{"compound": "Se2Zn", "space_group": "P-42_1m", "method": "r²SCAN+rVV10", "volume [Å³ per atom]": 24}
{"compound": "Ba2CaO8P2", "space_group": "C2/m", "method": "AFQMC on cohesion (with the RPA's size correction)", "cohesive energy by AFQMC [eV per atom]": 5.76, "share of the cohesive energy that comes from correlation [%]": 34}
{"compound": "jervisite (NaO6ScSi2)", "method": "diffusion Monte Carlo on cohesion (with LDA's fixed nodes, against r²SCAN)", "correction by diffusion Monte Carlo to the cohesive energy [eV per atom]": 0.02}
{"compound": "(010) β-SeSn surface", "method": "r²SCAN+rVV10", "surface energy [J/m²]": 0.3}
{"compound": "F3Mn", "space_group": "C2/c", "method": "r²SCAN+U", "formation energy [eV per atom]": -2.8, "measured": "formation enthalpy -1071.1 kJ/mol (298 K)"}
{"compound": "Al3Fe8", "space_group": "R-3m", "method": "r²SCAN with spin-orbit coupling in second variation", "orbital moment of the most magnetic atom in r2SCAN [μB]": 0.038}
{"compound": "HfFe6Ga6", "space_group": "Immm", "method": "r2SCAN", "formation energy [eV per atom]": -0.2}
{"compound": "Cd2MgTe3", "space_group": "Cc", "method": "r²SCAN+rVV10", "volume [Å³ per atom]": 34}